First-principles data

| Crystal | Symmetry | System | Functional | Remark | Ionization energy [eV] |
|---|---|---|---|---|---|
| In₃GaPAs₃(112̄0) | P3m1 | 10.5 Å film | HISS | - | 5.68 |
| BaAgSbSe₃(110) | P2₁/m | 11.3 Å film | HISS+SOC | - | 4.80 |
| CdHgSSe(100) | Pmn2₁ | 8.5 Å film | DFT (PBEsol) | - | 5.74 |
| SnGe4S2Se3 | R3m | (11-20) surface, 5.9 Å film | r2SCAN meta-GGA | doubtful: the cells may differ in a second way, such as a distortion that only some of them made, so their differences needn't come from the stated change | 4.74 |